The reaction SiMe2(nOct)(NMe2) → C12H28NSi* + H* (by C-H scission; SiMe2(nOct)(NMe2) = (dimethylamino)dimethyl(octyl)silane) on clean copper (111) surface (lateral cell area: 1.48 nm²) was studied in RPBE//r2SCAN+rVV10 (remark: r2SCAN+rVV10 missed its lab check on barriers; crowded by its periodic images), where its activation barrier from the adsorbed state equals 1.54 eV and its apparent barrier (transition state vs. separated reactants) equals 2.84 eV.

fragmentation of a free BrCl molecule into the Br⁻ anion and atomic chlorine upon electron capture was studied in r2SCAN-D4//ωB97X-D3(BJ) (remark: not checked against measurements), where its thermochemical threshold at 0 K equals -1.09 eV.